When TiSi3O8 (R-3m, rhombohedral) (12% unlike-species pairs, R3m ordering) is calculated with GGA-PBEsol, the energy relative to the R3m ordering with 50% unlike pairs is 14.39 meV atom⁻¹.